Task: estimate the detailed balance with unit sticking on r2SCAN+rVV10//rev-vdW-DF2 result for BH$_{2}$N(C(CH$_{3}$)(NCH$_{3}$))(CH$_{3}$)(ads) on Ni(111) (remark: the same calculation in rev-vdW-DF2 missed its lab check on binding energies).
Answer: log10 of the desorption rate constant in s⁻¹ at 200 °C -10.1, log10 of the desorption rate constant in s⁻¹ at 300 °C -4.9 and log10 of the desorption rate constant in s⁻¹ at 400 °C -1.2

Q: What does HSE06 give for Ge on the N site in wurtzite gallium nitride (P6$_{3}$mc) (charge 0, spin 1/2, about C1 symmetry, nucleus: N with 4 Ga at 1.93 to 1.97 Å, 3.27 Å from the atom with the most spin)?
A: The smallest-magnitude principal value of the ¹⁴N hyperfine tensor is 8.71 MHz, the intermediate-magnitude principal value of the ¹⁴N hyperfine tensor is 8.77 MHz, the ¹⁴N HFC tensor principal value of greatest magnitude is 20.0 MHz and the part of the ¹⁴N hyperfine constant a$_{iso}$ due to core-electron spin polarization is -3.61 MHz.

Task: estimate the HSE06 on r2SCAN geometries result for an O atom (neighbours Ga at 1.84 Å (which has 4 O), Ga at 1.87 Å (4 O), Ga at 2.13 Å (4 O); 4.8 Å from the defect) at an O vacancy holding one H (charge 0; as H on metal; the missing O was bonded to 3 Ga; nearest metals Ga at 1.5 Å, Ga at 2.0 Å, Ga at 2.7 Å, Zn at 2.8 Å and Zn at 3.4 Å) in amorphous GaZnO_x (Ga/Zn = 2/1) (remark: a learned potential made the glass; this form is never the stable one in HSE06).
Answer: integrated s spin density within the atom's PAW sphere 0.018 electrons and l = 1 projected spin population in the atom's PAW augmentation sphere 0.059 electrons

Q: What does ωB97M-V//ωB97X-D3(BJ) give for the formation of the TiF$_{2}$Cl⁺/F⁻ ion pair in electron collisions with free TiF$_{3}$Cl molecules (remark: not checked against measurements)?
A: The minimum energy thermochemically required for the reaction at 0 K is 11.49 eV.

Task: estimate the HSE06 on r2SCAN geometries result for the nearest metal to an H on metal at an O vacancy holding one H (charge -1; with two electrons trapped on metals) in amorphous GaZnO_x (Ga/Zn = 5/1) (remark: such values missed their lab check; a learned potential made the glass; most sites are probably less stable than at charge +1).
Answer: absolute ⁷¹Ga C_Q (mean of 4 sites where that metal is Ga) 20.7 MHz, smallest magnitude of the ⁷¹Ga quadrupole coupling constant C_Q over 4 sites where the metal is Ga 13.8 MHz, largest absolute ⁷¹Ga NQCC (C_Q) across 4 sites where that atom is Ga 23.9 MHz and 1σ spread of the ⁷¹Ga NQCC (C_Q, absolute value) across 4 Ga-occupied sites 4.8 MHz

Q: What does PBEsol ΔSCF on r2SCAN+rVV10 geometries give for a C atom (bonded to 2 H, O and C) of intact adsorbed SiMe3(OEt) on amorphous Al2O3 with 7.2 OH per nm² (coverage 0.90 per nm²) (remark: not checked against measurements; one small patch, and a learned potential made the glass; the surface is metastable, as it has a lower form)?
A: The core-level C 1s binding-energy shift (relative to C bonded to 2 H, O and C in gaseous SiMe3(OEt)) is 0.20 eV.

Task: estimate the rev-vdW-DF2 result for the reaction CHCHCC* → CCHCC* + H* on Al/Co-terminated CoAl(110) (remark: not checked against measurements).
Answer: ΔE of reaction with adsorbates at infinite separation -0.14 eV

Task: estimate the rev-vdW-DF2 result for an adlayer of acac on Si-terminated NiSi2(111) (1.15 nm² cell, acac: acetylacetonate) (remark: the surface itself rearranges; a forced packing, past saturation).
Answer: Φ at 6.1 adsorbates per nm² 4.82 eV and average QTAIM (Bader) charge per adsorbate at 6.1 nm⁻² -0.87 e

Q: What does one-shot HSE06 on r2SCAN+rVV10 orbitals and geometries give for a slab model of the orthorhombic Pca21 ZrO$_{2}$ (010) surface (free-standing, 4 cation layers) (c as the polar axis, lateral cell dimensions optimized, areas of the unrelaxed slab, no adsorbates) (remark: not checked against measurements; the k-mesh can miss a band edge)?
A: The average bulk-based EA of the two surfaces is 2.94 eV.

Q: What does rev-vdW-DF2//PBE0-D3(BJ) give for the gas-phase reaction SiBr(CH3)3 → Si(CH2)(CH3)2 + HBr (remark: the same calculation in ωB97M-V missed its lab check on main-group barriers; the saddle lies below the separated products)?
A: The activation enthalpy of an individual reaction step at 298 K is 264.0 kJ mol⁻¹.

Task: estimate the r²SCAN result for GaN (wurtzite), Mg content 8.33% and Ti content 8.33% of cation sites (unstressed, one Ga$_{40}$Mg$_{4}$Ti$_{4}$N$_{48}$ SQS, uniform polarity inversion across the flat-layer hexagonal state) (remark: not checked against measurements).
Answer: ΔE$_{sw}$ (switching barrier) 359.6 meV per formula unit, energy difference between the reversed and initial states at fixed dopant positions 3.2 meV per formula unit and half the switched polarization along c 130.4 μC/cm2

Q: What does HSE06 on r2SCAN geometries give for a Zn atom (bonded to 4 O; 3.05 Å from the defect) at interstitial H (charge -1; as H on metal; nearest metals Zn at 1.7 Å, Zn at 1.8 Å, Zn at 2.7 Å, Zn at 3.1 Å and Zn at 3.2 Å) in amorphous In-Ga-Zn oxide (In:Ga:Zn = 5:1:6) (remark: such values missed their lab check; a learned potential made the glass; usually not the lowest form at this charge)?
A: The ⁶⁷Zn quadrupole coupling constant (C_Q) is -22.6 MHz.

Q: What does GGA-PBEsol give for the band of the symmetric N-H stretch of NH2 bonded to Si (one mode per cell) at the reacting site after the step N-H* + SiMe3(NMe2) → N-SiMe3* + HNMe2 on silicon (100)-(2×1) surface with one NH$_{2}$ group and one hydrogen atom per dimer and the groups lined up on one side of the row (1.2 nm² per periodic cell) (remark: the product may have lower forms)?
A: The average bond length for the stretching mode is 1.025 angstrom.

Q: What does binary-encounter-Bethe (BEB) theory on Hartree-Fock orbitals with an ωB97M-V threshold give for gaseous In(hmds) (name: (bis(trimethylsilyl)amido)indium) (remark: not checked against measurements)?
A: The 70 eV total electron ionisation (EI) cross-section is 29.4 Å², the 100 eV total electron ionisation (EI) cross-section is 28.4 Å², the 200 eV total electron ionisation (EI) cross-section is 22.4 Å², the 500 eV total electron ionisation (EI) cross-section is 13.1 Å² and the 1000 eV total electron ionisation (EI) cross-section is 7.96 Å².

Task: estimate the transition-state theory on r2SCAN+rVV10 result for the reaction Si(nPr)(OMe)3 → Si(nPr)(OMe)2* + OMe* (with further changes of bonds; Si(nPr)(OMe)3 = trimethoxy(propyl)silane) on amorphous HfO2 with 6.7 OH per nm² (1.19 nm² cell, gas at 10 Pa) (remark: this method missed its lab check on sticking probabilities; a lower path may exist; one patch of a glass that a learned potential made; with estimated vibrations).
Answer: log10 of the prefactor of the reaction from the adsorbed state in s⁻¹ at 250 °C 10.6 and log10 of the forward rate constant from the adsorbed state (s⁻¹) at 250 °C 2.9

Q: What does HSE06 on r2SCAN geometries give for an O atom (bonded to 2 In and 2 Zn at 1.95 to 2.27 Å) in amorphous In-Zn oxide (In:Zn = 1:3) (defect-free, quenched sample 1) (remark: such values missed their lab check; a learned potential made the glass)?
A: The C_Q (e²qQ/h) of ¹⁷O is -2.58 MHz.

Task: estimate the LAK on r2SCAN geometries result for 3C-SiC (F-43m) with N on 1.56% of the Si sites (7.6×10²⁰ cm⁻³) (periodic array of neutral dopants, at the undoped r2SCAN lattice, site symmetry 3m, no spin-orbit coupling) (remark: not checked against measurements).
Answer: calculated mean in-gap impurity-band position ⟨E$_{IB}$⟩ − E$_{VBM}$ (minority spin) 0.41 eV, calculated low-energy edge of the spin-minority impurity band (IB) in the forbidden gap, measured from the VB top 0.23 eV, calculated upper limit of the minority-spin band of impurity gap states above the valence-band maximum (VBM) 0.57 eV, occupancy of the minority-spin in-gap impurity band 100 %, N-projected weight of the in-gap impurity band (minority spin) 23 % and percentage of the dopant-induced minority-spin band in the gap residing on the atoms next to nitrogen 24 %

Task: estimate the HSE06 result for a vacancy–Zr defect pair (Va$_\text{In}$–Zr$_\text{In}$) in bixbyite indium(III) oxide (most stable configuration on the diffusion path) (remark: a rival form or path lies close; not checked against measurements).
Answer: lowest diagonal component of the elastic dipole tensor in its principal axes, for charge state -2 and a Fermi level at the valence band edge (positive if it swells the crystal) 3.9 eV, middle eigenvalue of the elastic dipole tensor, charge state -2, E$_{F}$ at the valence band maximum (positive for lattice expansion) 5.0 eV and P$_{max}$(q = -2, E$_{F}$ = E$_{VBM}$), largest eigenvalue of the elastic dipole tensor (positive = expansion) 9.4 eV

Q: What does PBEsol ΔSCF on HSE06 geometries give for an O atom (bonded to 2 Si at 1.63 to 1.65 Å with an angle of 132°; 3.1 Å from the defect's centre; 1.4 Å into the amorphous SiO2 from the interface) at a Si dangling bond (backed by three Si, a centre of the Pb family) (charge 0; spin moment 1 μB; 0.9 Å into the Si from the interface) in a stack of SiO2 on Si(001) under 1.5% biaxial tension (remark: atoms' shifts narrowly missed their lab check; one small model of the interface)?
A: The O 1s initial-state shift referenced to the same atom without the defect is -0.01 eV and the final-state contribution to the O 1s core-level shift relative to the same atom without the defect is -0.04 eV.

Task: estimate the transition-state theory on optB88-vdW//r2SCAN+rVV10 result for the reaction OH* + HCOOH → O2CH* + H2O on a-SiO$_{2}$ with an OH site density of 4.1 sites/nm² (lateral cell area 1.45 nm², under 10 Pa of gas) (remark: r2SCAN+rVV10 missed its lab check on sticking probabilities; a higher saddle may lie on the way; an unconfirmed saddle; one patch of a glass that a learned potential made; other bonds change too; the slab has a lower form; with estimated vibrations).
Answer: log10 of the net turnover frequency in s⁻¹ at 150 °C, neglecting competing reactions -2.0, log10 of the net turnover frequency in s⁻¹ at 250 °C, neglecting competing reactions -1.8, log10 of the net turnover frequency in s⁻¹ at 350 °C, neglecting competing reactions -1.7 and log10 of the net turnover frequency in s⁻¹ at 450 °C, neglecting competing reactions -1.6

Task: estimate the scalar-relativistic r2SCAN result for an isolated pair of neutral Xe and Pb atoms (lowest electronic state found, spin-unrestricted).
Answer: net number of unpaired spins at a separation of 1 Å 2, net number of unpaired spins at a separation of 1.1 Å 2, net number of unpaired spins at a separation of 1.2 Å 2, net number of unpaired spins at a separation of 1.3 Å 2, net number of unpaired spins at a separation of 1.4 Å 2 and net number of unpaired spins at a separation of 1.5 Å 2

Task: estimate the r²SCAN result for the fluorine-on-oxygen substitutional defect in amorphous indium-gallium-zinc oxide (In:Ga:Zn molar ratio of 1:1:4) (O site originally coordinated by Ga (1.84 Å), Zn (1.92 Å) and In (2.17 Å)) (remark: a learned potential made the glass; not checked against measurements; one site in one model).
Answer: (+/-) level's depth below the conduction band minimum -0.78 eV

Q: What does ωB97M(2)//PBE0-D3(BJ) give for the gas-phase reaction WO2(NH2)2 → WO2(NH2) + NH2 (remark: not checked against measurements)?
A: The bond dissociation enthalpy at 298 K is 418.7 kJ mol⁻¹.

Q: What does r2SCAN+rVV10 give for the reaction Si-N + H2O → Si-OH + H-N of one molecule with one Si-N bond in amorphous SiCN:H dielectric whose H atomic fraction is 21% (represented by Si$_{46}$N$_{32}$C$_{26}$H$_{28}$) (one bond picked for low TS energy, r = 1.84 Å, attacked Si coordination: 1 N + 3 C, leaving N coordination: 3 Si (84°, 132° to the bond)) (remark: the glass is a bond-switching model; this glass's gap and easiest reactions may be those of defects)?
A: The zero-point correction ΔE$_{ZPE}$ for the intact molecule adjacent to the bond before reaction (vs. isolated molecule and pristine glass) is 0.08 eV, the ZPE correction to the barrier measured from the separated reactants (free gas and empty glass) is 0.03 eV and the ΔZPE of reaction (vs. free molecule + bare glass) is 0.14 eV.

Q: What does GGA-PBEsol give for HfO$_{2}$:Ni (Pca2₁, 3.12% cation-site substitution, 1.56% of O sites vacant for charge balance) (σ = 0, Hf$_{31}$NiO$_{63}$ SQS (one configuration), homogeneous P reversal through P4_2/nmc) (remark: the same calculation in r2SCAN+rVV10 missed its lab check; the tetragonal structure is distorted; real films switch at far lower fields)?
A: The theoretical intrinsic coercivity from the steepest slope of the polarization-reversal path, forward is 24.7 MV/cm and the E$_{c}$,int from the path's maximum slope, backward direction is 13.1 MV/cm.

Task: estimate the optB88-vdW//r2SCAN+rVV10 result for the reaction Ru(dmbd)(CO)3 → Ru(dmbd)(CO)2* + CO* (Ru(dmbd)(CO)3 = tricarbonyl(2,3-dimethylbutadiene)ruthenium) at a full inhibitor layer of bis(dimethylamino)dimethylsilane (bound by SiMe2(NMe2)2 → SiC6H17N2* + ½ H2; 1.9 per nm²), less one molecule per cell, on clean ruthenium (0001) surface (in-plane cell area 1.57 nm²) (remark: not checked against measurements).
Answer: transition-state energy referenced to the reactants at infinite separation -2.89 eV, energy barrier with respect to the adsorbed state 0.18 eV and reaction energy from the separated reactants to the adsorbed products -3.17 eV

Q: What does transition-state theory on ωB97M-V//r2SCAN+rVV10 give for the reaction pyridine → C5H5N(H)* (in which the surface's O-H bond parts, with what it took from the surface in brackets) on a-TiO$_{2}$ with an OH site density of 4.1 sites/nm² (lateral cell area 1.46 nm², under 10 Pa of gas) (remark: r2SCAN+rVV10 missed its lab check on sticking probabilities; no saddle was found; one patch of a glass that a learned potential made)?
A: The log10 of the forward turnover frequency in s⁻¹ at 250 °C, neglecting the reverse reaction is 4.4.

Task: estimate the r2SCAN+rVV10//rev-vdW-DF2 result for the surface reaction CHCHCHC(CH)CHC_ads → CCHCHC(CH)CHC_ads + H_ads on single-crystal Rh(111) (remark: the same calculation in rev-vdW-DF2 missed its lab check; the slab's lower magnetic state isn't used).
Answer: activation barrier relative to the adsorbed reactant 0.41 eV

Q: What does r2SCAN with HSE06 band edges give for interstitial Co in zinc-blende aluminum phosphide (Δμ$_{i}$ = 0 for all elements, relative to the elemental phases) (remark: a lower state may be missing; not checked against measurements)?
A: The defect formation energy at mid-gap is 1.28 eV and the energetically most favorable charge state, Fermi level halfway between VBM and CBM is 1 e.

Task: estimate the r²SCAN result for oxygen vacancy in amorphous indium–gallium–zinc oxide (In:Ga:Zn atomic ratio 4:1:1) (avg. over O sites with 1 O–In, 1 O–Ga and 2 O–Zn bonds) (remark: a learned potential made the glass; not checked against measurements).
Answer: energy referenced to the average over O sites, charge +2 0.17 eV

Task: estimate the r2SCAN+rVV10//rev-vdW-DF2 result for the SiF$_{2}$N(CH$_{3}$)$_{2}$ adsorbate on the Ni/Si-terminated NiSi(111) facet (remark: the same calculation in rev-vdW-DF2 missed its lab check).
Answer: formation energy relative to CH$_{4}$(g), NH$_{3}$(g), SiH$_{4}$(g), HF(g) and H$_{2}$(g) -2.95 eV

Task: estimate the harmonic transition-state theory on optB88-vdW//rev-vdW-DF2 result for bond scission in Mo(H$_{2}$O)(NH)* to give Mo(NH)* and H$_{2}$O* on a β-Mo$_{2}$N(001) slab terminated by Mo and N atoms (remark: the same calculation in rev-vdW-DF2 missed its lab check on barriers; the program warned about an electronic state).
Answer: base-10 logarithm of the per-site reverse rate constant in s⁻¹ at 300 °C and unit coverages 10.3